Simulation summary

- SrNi2As2 (I4/mmm): r²SCAN density of states within about 0.2 eV of the Fermi level 0.618 states/eV per atom, Drude plasma energy (mean over directions) 4.424 eV, Drude plasma energy (in the basal plane) 4.927 eV, Drude plasma energy (along c) 3.186 eV, resistivity times mean free path, ρλ (mean over directions) 12.07 10⁻¹⁶ Ω m², resistivity times mean free path, ρλ (in the basal plane) 9.801 10⁻¹⁶ Ω m²
- HfNbVN3 (Cm): r²SCAN density of states within about 0.2 eV of the Fermi level 0.565 states/eV per atom, Drude plasma energy (mean over directions) 2.981 eV, resistivity times mean free path, ρλ (mean over directions) 15.03 10⁻¹⁶ Ω m²
- Ti2TaVGe2 (P-4m2): HSE06 density of states within about 0.2 eV of the Fermi level 0.455 states/eV per atom
- V4Pd (Fmmm): r²SCAN density of states within about 0.2 eV of the Fermi level 1.181 states/eV per atom, shear modulus (Hill average) 50.03 GPa, Young's modulus (Hill average) 138.5 GPa, Poisson's ratio (Hill average) 0.384, longitudinal speed of sound in a polycrystal 5.912 km/s, transverse speed of sound in a polycrystal 2.566 km/s
- Zr5WC3 (P3m1): GGA-PBEsol (remark: doubtful) density of states within about 0.2 eV of the Fermi level 0.819 states/eV per atom
- CaMgAu2Si (I-4m2), on the lattice of CaMgAu2Al: BEEF-vdW density of states within about 0.2 eV of the Fermi level 0.545 states/eV per atom
- Cu2IrHg (P4/mmm), on the lattice of Cu2IrZn: HSE03 density of states within about 0.2 eV of the Fermi level 0.383 states/eV per atom, mean Fermi velocity 6.084 10⁵ m/s
- Y2BiTe (R-3m): r²SCAN density of states within about 0.2 eV of the Fermi level 0.413 states/eV per atom, mean Fermi velocity 6.534 10⁵ m/s
- FeCoAl2 (Fm-3m): GGA-PBEsol density of states within about 0.2 eV of the Fermi level 0.922 states/eV per atom, mean Fermi velocity 2.899 10⁵ m/s, shear modulus (Hill average) 127.8 GPa, Young's modulus (Hill average) 314.6 GPa, elastic constant C11 325.9 GPa, elastic constant C12 129.3 GPa
- CuO (F-43m), -1.2% uniaxial strain along [110]: r²SCAN density of states within about 0.2 eV of the Fermi level 1.153 states/eV per atom, mean Fermi velocity 2.860 10⁵ m/s, energy relative to the unstrained cell 0.224 meV/atom, uniaxial stress, positive in tension -0.582 GPa
- Mg2NiN2 (C2/m), +3% biaxial strain in the (001) plane, other dimensions held: r²SCAN+rVV10 density of states within about 0.2 eV of the Fermi level 0.137 states/eV per atom, energy relative to the unstrained cell 18.13 meV/atom, mean in-plane stress, positive in tension 7.664 GPa
- Cu3Sn4 (C2/m), +2.25% shear strain between [100] and [010]: GGA-PBEsol density of states within about 0.2 eV of the Fermi level 0.350 states/eV per atom, energy relative to the unstrained cell 1.123 meV/atom, shear stress 0.778 GPa
- LaRhSn3 (I4mm): r²SCAN density of states within about 0.2 eV of the Fermi level 0.341 states/eV per atom, Drude plasma energy (mean over directions) 3.487 eV, Drude plasma energy (in the basal plane) 3.424 eV, Drude plasma energy (along c) 3.610 eV, resistivity times mean free path, ρλ (mean over directions) 24.72 10⁻¹⁶ Ω m², resistivity times mean free path, ρλ (in the basal plane) 26.84 10⁻¹⁶ Ω m²
- TiV3Ru4 (P4/mmm): r²SCAN density of states within about 0.2 eV of the Fermi level 1.259 states/eV per atom
- LaMn2Ga2 (I4/mmm): LDA (remark: not the ground state) density of states within about 0.2 eV of the Fermi level 0.926 states/eV per atom, spin polarisation near the Fermi level -14.02 %, largest spin moment on one atom 3.811 μB
- Sc2VC2 (C2/c): GGA-PBEsol density of states within about 0.2 eV of the Fermi level 0.557 states/eV per atom, shear modulus (Hill average) 103.4 GPa, Young's modulus (Hill average) 249.6 GPa, Poisson's ratio (Hill average) 0.207, longitudinal speed of sound in a polycrystal 8.226 km/s, transverse speed of sound in a polycrystal 4.997 km/s